Computed values

Compound	Case	Method	Remark	Result
one H₂O added to a-Ga-Zn-O (Ga:Zn = 5:1), either as a molecule or as 2 OH	-	DD-PBE0	a learned potential made the glass; not checked against measurements, and a related check on crystals missed	SD over void-adjacent sites of ΔE = E_2OH − E_mol 0.29 eV
the reaction Si3H8* → SiH3SiHSiH3* + H* on Si-terminated TaSi2(10-12) precovered with 3.9 N(CH3)2 per nm²	1.53 nm² cell	rev-vdW-DF2	this method missed its lab check on clean surfaces' barriers; an adsorbed state may be short-lived; it may split as it lands; the saddle has no imaginary mode on a rigid slab; the layer rearranges into a higher form than its reference, and a lower one may exist; the saddle is mainly another motion than the bond's breaking	transition-state energy relative to the adsorbed reactant 0.78 eV